First-principles data

crystal & system & method & remark & result \\
\hline
clean RuAl(110) surface & ordered monolayer of the phosphonic acid C11H25O3P (R-PO(OH)2 → RPO3H* + ½ H2, R = undecyl), surface density 3.99 molecules per nm², 1 in each cell & optB88-vdW on rev-vdW-DF2 geometries & this kind of calculation missed its lab check; r2SCAN+rVV10's magnetism here may be an artefact; such changes were mostly too negative; noisy by about 0.05 eV & work function shift relative to the uncoated surface -1.04 eV \\
clean Ni(111) & ordered monolayer of the alkyne C12H5F17 (R-C≡CH → RCC* + ½ H2, R = 1H,1H,2H,2H-perfluorodecyl), surface density 2.75 molecules per nm², 1 in each cell & r²SCAN+rVV10 on rev-vdW-DF2 geometries & this kind of calculation missed its lab check; such changes were mostly too negative & work function shift relative to the uncoated surface 0.36 eV \\
bare tetragonal SrTiO3(001), SrO-ended & ordered monolayer of the phosphonic acid C12H27O3P (R-PO(OH)2 → RPO3H* + H*, R = dodecyl, H* on a surface anion), surface density 3.3 molecules per nm², 1 in each cell & r²SCAN+rVV10 on rev-vdW-DF2 geometries & this kind of calculation missed its lab check; such changes were mostly too negative; protons moved, so the layer isn't quite the equation's product; includes a rearrangement of the surface & ΔWF upon coating (vacuum-level offset, band bending not included) 1.69 eV \\
clean Pt(111) & ordered monolayer of the carboxylic acid C13H26O2 (R-COOH → RCOO* + ½ H2, R = dodecyl), surface density 5 molecules per nm², 1 in each cell & BEEF-vdW on rev-vdW-DF2 geometries & this kind of calculation missed its lab check; such changes were mostly too negative & work function shift relative to the uncoated surface -1.99 eV \\
clean Al(111) & ordered monolayer of the phosphonic acid C11H25O4P (R-PO(OH)2 → RPO3H* + ½ H2, R = 11-hydroxyundecyl), surface density 4.84 molecules per nm², 1 in each cell & optB88-vdW on rev-vdW-DF2 geometries & this kind of calculation missed its lab check; such changes were mostly too negative; noisy by about 0.05 eV; a thicker slab binds a little more weakly; its size may be too small, as electrons can leak through the layer & work function shift relative to the uncoated surface -2.49 eV \\
clean Mo(110) & ordered monolayer of the carboxylic acid C12H22O2 (R-COOH → RCOO* + ½ H2, R = undec-10-enyl), surface density 4.09 molecules per nm², 2 in each cell & r²SCAN+rVV10 on rev-vdW-DF2 geometries & this kind of calculation missed its lab check; such changes were mostly too negative; a carboxylate has bent over, and binds through its carbon too & work function shift relative to the uncoated surface -0.56 eV \\
bare GaN(10-10) & ordered monolayer of the carboxylic acid C7HF5O2 (R-COOH → RCOO* + H*, R = pentafluorophenyl, H* on a surface anion), 4.06 molecules per nm², 2 per cell & optB88-vdW on rev-vdW-DF2 geometries & this kind of calculation missed its lab check; such changes were mostly too negative & ΔWF upon coating (vacuum-level offset, band bending not included) 0.44 eV \\
bare θ-TaN(0001), Ta termination & ordered monolayer of the thiol C8H18S (R-SH → RS* + ½ H2, R = octyl), surface density 5.38 molecules per nm², 2 in each cell & BEEF-vdW on rev-vdW-DF2 geometries & this kind of calculation missed its lab check; such changes were mostly too negative & work function shift relative to the uncoated surface -2.34 eV \\